near-interface H-decorated Al_Si defect in the polar-face SiO2/4H-SiC stack, 5.9 Å into the 4H-SiC from interface 1, the Si face, (0001), of 4H-SiC against SiO2 by r2SCAN meta-GGA (remark: one site in one model; not checked against measurements) → ΔE_b (positive if bound) with respect to H_i 7.0 Å deep in the 4H-SiC, E_F = E_VBM(4H-SiC) 0.74 eV, E_b (positive = bound) vs. H_i at 7.0 Å depth in 4H-SiC, E_F = (E_V + E_C)/2 of 4H-SiC 1.03 eV, energy gained by moving H from an interstitial site 7.0 Å into 4H-SiC to the bound site, E_F at the conduction-band edge of 4H-SiC -1.39 eV